Computed values

Task: estimate the GGA-PBEsol result for trigonal Al2GaScN4 [P3m1, No. 156].
Answer: softest optical mode frequency at q = 0 (negative if unstable) 112.1 cm⁻¹, direction-averaged optical dielectric constant 5.588, κl,avg (300 K) 68.16 W m⁻¹ K⁻¹, lattice contribution to the thermal conductivity normal to the c axis at 300 K 86.95 W m⁻¹ K⁻¹, c-axis κ_lat at 300 K 30.57 W m⁻¹ K⁻¹ and mean phonon thermal conductivity κph at 300 K, excluding phonon-isotope scattering 69.65 W m⁻¹ K⁻¹

Q: What does PET-OMAD-S (machine-learned potential) give for tetragonal SnAu2Sc [I4/mmm, No. 139] (remark: doubtful)?
A: The formation energy is -0.62 eV atom⁻¹.

Q: What does SevenNet-0 (machine-learned potential) give for cubic AgNaK2F6 [Fm-3m, No. 225]?
A: The atomic volume is 16.3 Å³ per atom.

Task: estimate the GGA-PBEsol result for hexagonal CoHfP [P-62m, No. 189] (on the lattice of NbCoP).
Answer: density of states within about 0.2 eV of the Fermi energy 0.579 states/eV per atom

Q: What does r²SCAN give for hexagonal Gd2O3 [P-3m1]?
A: The softest optical mode frequency at q = 0 (negative if unstable) is 103.7 cm⁻¹.

Task: estimate the SevenNet-l3i5 (machine-learned potential) result for trigonal Os2SrO6 [P-31m, No. 162].
Answer: atomic volume 14.4 Å³ per atom

Task: estimate the r²SCAN result for orthorhombic In2Ir2B [Immm, No. 71] (at 1.5 GPa).
Answer: density of states within about 0.2 eV of the Fermi energy 0.299 states/eV per atom

Q: What does HSE06+BSE give for wurtsalt ZnZrN2 [P3m1] (+1.5% biaxial strain in the (0001) plane)?
A: The n_BSE(589 nm) is 3.056.

Q: What does TPSSh give for K2HfWO6 [Fm-3m]?
A: The calculated band gap Eg is 2.87 eV.

Task: estimate the SevenNet-0 (machine-learned potential) result for beta-molybdenum digermanide [I4/mmm, No. 139] (-0.8% uniaxial strain along [001]).
Answer: ΔE vs. the undeformed cell 0.589 meV/atom and uniaxial stress (tension positive) -1.537 GPa

Q: What does HISS give for Zr2MoAu [Fm-3m]?
A: The softest optical mode frequency at q = 0 (negative if unstable) is 132.9 cm⁻¹.

Task: estimate the r²SCAN result for orthorhombic LuAcTe3 [Cmcm, No. 63] (remark: without LO-TO splitting).
Answer: highest phonon wavenumber at q = 0 (without LO–TO splitting) 159 cm⁻¹

Q: What does r²SCAN give for In2Ga3P5 [R3m]?
A: The atomic volume is 22.4 Å³ per atom.

Q: What does r2SCAN+SOC give for rhombohedral GaIn2Au [R3m, No. 160]?
A: The formation energy is -0.10 eV atom⁻¹.

Task: estimate the N12 result for tetragonal SrBaNa2Sb2 [P-4m2, No. 115].
Answer: atomic volume 38.4 Å³ per atom

Q: What does r²SCAN give for rhombohedral InScKCsCl6 [R3, No. 146]?
A: The calculated density is 2.825 g cm⁻³, the mean nearest-neighbour (NN) spacing is 2.725 Å, the cell parameter a is 7.875 Å, the c is 17.87 Å, the Cs–neighbour distance averaged over the 9 closest atoms is 3.700 Å and the K–neighbour distance averaged over the 9 closest atoms is 3.586 Å.

Task: estimate the GGA-PBEsol result for Ga2B4As3Sb3 [P3m1].
Answer: atomic volume 18.6 Å³ per atom

Q: What does r²SCAN give for MgZnSe2 [P3m1] (-3% uniaxial strain along [0001])?
A: The atomic volume is 24.1 Å³ per atom.

Q: What does TM give for orthorhombic GaAlBaPo4 [I222, No. 23]?
A: The formation energy is -0.60 eV atom⁻¹.

Q: What does GGA-PBEsol give for tetragonal AgLaTe [P4/nmm, No. 129] (-1.5% uniaxial strain along [100])?
A: The atomic volume is 28.1 Å³ per atom.

Task: estimate the DFT-LDA result for tetragonal NiCu5Pt2 [I4/mmm, No. 139] (remark: doubtful: the average over energy may be far from the value at the Fermi level itself, and can even change the other way).
Answer: density of states within about 0.2 eV of the Fermi energy 0.753 states/eV per atom

Q: What does rVV10 give for rhombohedral Ge3C [R-3m, No. 166] (on the lattice of Si3C)?
A: The density of states within about 0.2 eV of the Fermi energy is 0.208 states/eV per atom.

Task: estimate the GGA-PBEsol result for rhombohedral GaAl3As3Bi [R3m, No. 160].
Answer: Voigt–Reuss–Hill shear modulus 34.09 GPa, Young's modulus (Voigt–Reuss–Hill average) 86.46 GPa, elastic stiffness coefficient c11 113.8 GPa, elastic stiffness coefficient c12 39.46 GPa and elastic stiffness coefficient c13 33.38 GPa

Task: estimate the r2SCAN+rVV10 result for chalcopyrite CdGeAs2 [I-42d] (+2.4% shear strain between [001] and [110]) (remark: doubtful: the gap is so narrow that the bands may be crossed or inverted).
Answer: calculated band gap Eg 0.06 eV
As measured, unstrained CdGeAs2 (I-42d) has a band gap of 0.53 eV.